Calculated properties

| Compound | Case | Method | Remark | Result |
|---|---|---|---|---|
| silylation channel of the gas-phase NbI$_{5}$ + SiH$_{2}$Cl$_{2}$ reaction leading to Nb(SiHCl$_{2}$)I$_{4}$ + HI | - | ωB97X-D3(BJ) | an atom bridges the metal and another atom in the product | newly formed Nb–Si bond distance in product 1 2.55 Å; Mayer bond order between the newly bonded Nb and Si atoms in the first product 0.91; q_Nb (Hirshfeld, product 1) 0.39 e |
| NbN(100) from a bare start, with 5.2 N per nm² substituted, each by 3 Cl | 0.78 nm² cell | RPBE//r2SCAN+rVV10 | a rebuilt layer, which a real surface needn't reach; the slab may be too thin | electronic work function 5.27 eV; work function change relative to the unmodified surface 2.27 eV |